Computed values

WMoS2Se2 (space group #156), (0001)-plane biaxial strain: -4.5%, cell clamped out of plane
functional: GFN1-xTB (tight binding)
energy relative to the unstrained cell: 48.94 meV/atom
mean in-plane stress, positive in tension: -10.59 GPa

Ge3Si3N8 (space group #6), under uniaxial strain of -1% in the [001] direction
functional: PBEsol
volume: 11.5 Å³ per atom